First-principles data

r²SCAN run on LaYFe2Si4 in Pm finished: net moment = 0.00 μB per atom
r²SCAN run on CCe₂Si₂Tc₂ in C2/m finished: net moment = 0.00 μB per atom
r²SCAN run on CoIr₉W₂ in P4/mmm finished: net moment = 0.00 μB per atom
r2SCAN+rVV10 run on Cl₄K₂NpO₂ in C2/m finished: net moment = 0.11 μB per atom